According to DFT-PBEsol, the band of the skeletal bend at CH bonded to two C and Ru (mixed with the bend of CH bonded to two C and Ru; skeletal bend at Ru bonded to five C and two O; the higher in wavenumber of 2 such; one mode per cell) at the reacting site before the step O-Ru(C5H5)* + H2O → O-Ru(OH)* + CpH (earlier: RuCp2 binds at O-H and loses Cp as CpH) on α-cristobalite SiO2(101) with 4.9 single silanols per nm² (1.6 nm² cell) (remark: not checked against measurements) has an I_IR per cell (E ⊥ surface) of 2.5 km/mol. According to HSE06 ΔSCF on r2SCAN+rVV10 geometries, a C atom (bonded to 2 C and F; one of 2 alike) of intact adsorbed hexafluorobutadiene on pristine (1̄11) facet of m-HfO₂ (coverage 0.76 per nm²) (remark: not checked against measurements; at best metastable, as a reacted form is lower) has a C 1s core-level shift (CLS) vs. C bonded to 2 C and F in gas-phase C₄F₆ of -1.84 eV.